According to binary-encounter-Bethe (BEB) theory on G0W0 levels//ωB97X-D3(BJ), gaseous GaMe2(vinyl) (name: dimethyl(vinyl)gallium) (remark: not checked against measurements) has a total electron-impact ionization cross section at 10 eV of 0.0242 Å², a total electron-impact ionization cross section at 12 eV of 0.775 Å², a total electron-impact ionization cross section at 15 eV of 2.36 Å², a total electron-impact ionization cross section at 20 eV of 5.84 Å², a total electron-impact ionization cross section at 30 eV of 10.6 Å² and a total electron-impact ionization cross section at 50 eV of 14.4 Å². According to harmonic transition-state theory on rev-vdW-DF2, the reaction Sc(Me-amd)Cp2* → Sc(CH3NC(CH3)NCH2)Cp2* + H* on Al/Sc-terminated Al3Sc(111) precovered with 6.9 H per nm² (2.03 nm² cell, Me-amd: N,N'-dimethylacetamidinate) (remark: this method missed its lab check on clean surfaces' barriers; the search may have missed a lower arrangement of the layer; may be too fast, as any rise to the separated fragments isn't counted) has a log₁₀ of the forward rate constant kf (s⁻¹) at 200 °C of -0.8, a log₁₀ of the forward rate constant kf (s⁻¹) at 300 °C of 1.4, a log₁₀ of the forward rate constant kf (s⁻¹) at 400 °C of 3.0 and a log10(reaction probability per collision from the gas) at 300 °C, site blocking by the layer ignored of -9.7.